DFT results

- H-passivated Ge(100)-(2×1), each dimer atom bonded to one H, reaction Ge-H* + AlMe3 → Ge-AlMe2* + CH4 (ligand exchange on a hydrogen-ended surface), in-plane supercell area 1.28 nm²: transition-state theory on r²SCAN+rVV10 (remark: not checked against measurements) common logarithm of the barrier-crossing frequency per free site, in s⁻¹, from the gas at 1 Torr and 100 °C -3.1, common logarithm of the barrier-crossing frequency per free site, in s⁻¹, from the gas at 1 Torr and 200 °C -2.3, common logarithm of the barrier-crossing frequency per free site, in s⁻¹, from the gas at 1 Torr and 300 °C -1.8, common logarithm of the barrier-crossing frequency per free site, in s⁻¹, from the gas at 1 Torr and 400 °C -1.4, log10 k_ads→TS (k in s⁻¹) at 100 °C 2.5, log10 k_ads→TS (k in s⁻¹) at 200 °C 4.8
- SiO₂(101) surface in the α-cristobalite phase with a silanol number of 4.9 OH/nm² (single silanols), etch step (*O)3SiH + H2O(g) → (*O)3Si(OH) + H2(g) (H2O replacing H), A_cell = 1.63 nm²: transition-state theory on rev-vdW-DF2//r²SCAN+rVV10 (remark: r2SCAN+rVV10 missed its lab check on barriers) log10 of the elementary-step rate per free surface site in s⁻¹ from the gas at p = 1 Torr and T = 25 °C -16.1, log10 of the elementary-step rate per free surface site in s⁻¹ from the gas at p = 1 Torr and T = 250 °C -8.4, log10 of the elementary-step rate per free surface site in s⁻¹ from the gas at p = 1 Torr and T = 600 °C -4.2, log10 of the elementary-step rate constant in s⁻¹ from the adsorbed state at T = 25 °C -15.6, log10 of the elementary-step rate constant in s⁻¹ from the adsorbed state at T = 250 °C -3.6, log10 of the elementary-step rate constant in s⁻¹ from the adsorbed state at T = 600 °C 2.7